Simulation summary

Co<sub>3</sub>Hf (Pm-3m), in the unit cell of HfIr<sub>3</sub> by LDA → calculated bandgap energy 0.00 eV
TiSi<sub>3</sub>C<sub>4</sub> (P-4m2) by HSE06 → calculated bandgap energy 1.91 eV
V<sub>4</sub>Ta<sub>2</sub>C<sub>3</sub> (P3m1), in the unit cell of Ta<sub>2</sub>Nb<sub>4</sub>C<sub>3</sub> by r2SCAN-L → calculated bandgap energy 0.00 eV
W<sub>3</sub>Nb (Immm), external pressure of 8 GPa by BLYP → calculated bandgap energy 0.00 eV
Sc<sub>7</sub>ZrSb<sub>4</sub> (I-42m) by PBEsol → calculated bandgap energy 0.00 eV
half-Heusler TiIrAs (F-43m), at 8 GPa by HSE06 → calculated bandgap energy 1.84 eV
LiNa<sub>2</sub>SbSe<sub>4</sub> (I-4), in the unit cell of Na<sub>2</sub>LiPSe<sub>4</sub> by rMGGAC → calculated bandgap energy 2.11 eV
CoSi<sub>2</sub> (I4/mcm), external pressure of 6 GPa by PBEsol+DMFT → calculated bandgap energy 0.00 eV
SnSc<sub>2</sub>Se<sub>4</sub> (C2/m) by HSE06 → calculated bandgap energy 0.67 eV
SnSi<sub>2</sub>O<sub>6</sub> (Ima2) by DD-r2SCANH → calculated bandgap energy 7.65 eV
ordered Mg<sub>0.5</sub>Cd<sub>0.5</sub>O (R3m) by HSE06 → calculated bandgap energy 2.17 eV
V<sub>2</sub>TiZrN<sub>2</sub> (Pm) by PBEsol → calculated bandgap energy 0.00 eV
CuPtMg<sub>2</sub> (Fm-3m) by HSE12s → calculated bandgap energy 0.00 eV
beta-Mg<sub>2</sub>Si, (110) plane strained biaxially by +3% by WC → calculated bandgap energy 0.00 eV; vs measured: unstrained Mg2Si (antifluorite, Fm-3m): band gap = 0.77 eV (0 K, indirect)
ScYB<sub>4</sub> (Pmma), superlattice, 2/2 stacking by HSE06 → calculated bandgap energy 0.00 eV
Ga<sub>3</sub>AlP<sub>2</sub>Bi<sub>2</sub> (R3m) by SG4 → calculated bandgap energy 0.00 eV
YCuTl5 (P4/mmm) by LDA → calculated bandgap energy 0.00 eV
rock-salt CaSe (Fm-3m) by r2SCAN → calculated bandgap energy 2.52 eV; vs measured: band gap = 3.85 eV (NaCl type, single crystal, 2 K, indirect, X conduction band to Gamma valence band)
ZnPb<sub>3</sub>SeTe<sub>3</sub> (Cm), in the unit cell of Cd<sub>3</sub>ZnSeTe<sub>3</sub> by HSE06 → calculated bandgap energy 0.65 eV
Ga<sub>3</sub>In<sub>2</sub>N<sub>4</sub>Sb (R3m) by BEEF-vdW → calculated bandgap energy 0.00 eV
ordered AgTe<sub>0.25</sub>S<sub>1.75</sub> (P1), (001) plane strained biaxially by +3.6% by r2SCAN+SOC → calculated bandgap energy 1.58 eV
ordered Ga<sub>0.6</sub>In<sub>0.4</sub>Bi (I-4m2), +2.4% biaxial strain in (100), no Poisson relaxation by PBEsol → calculated bandgap energy 0.00 eV
AlAg<sub>8</sub> (I4/mmm), +3% biaxial strain in (110), no Poisson relaxation by mBEEF → calculated bandgap energy 0.00 eV
B<sub>4</sub>PAsSb<sub>2</sub> (R3m), [11-20] axis strained uniaxially by +1% by LDA → calculated bandgap energy 0.36 eV
Al<sub>2</sub>Ru<sub>3</sub>TaTi<sub>4</sub> (P4mm) by HSE06 → calculated bandgap energy 0.00 eV
Nb<sub>3</sub>CO<sub>2</sub> (Amm2) by HSE06 → calculated bandgap energy 0.00 eV
CuTa<sub>2</sub> (I4/mmm), in the unit cell of Ta<sub>2</sub>Pt by HSE06 → calculated bandgap energy 0.00 eV
FeNbW (Imma) by HISS → calculated bandgap energy 0.00 eV
BaSr3Cl4Br4 (I4mm) by LDA → calculated bandgap energy 4.03 eV
AgMnCaGe<sub>2</sub> (F222) by LDA → calculated bandgap energy 0.00 eV
Cu<sub>6</sub>MoNb (P4/mmm) by PBEsol+DMFT → calculated bandgap energy 0.00 eV
Ga<sub>4</sub>PBiSb<sub>2</sub> (Pmm2) by mTASK (remark: doubtful: the gap is so narrow that the bands may be crossed or inverted) → calculated bandgap energy 0.11 eV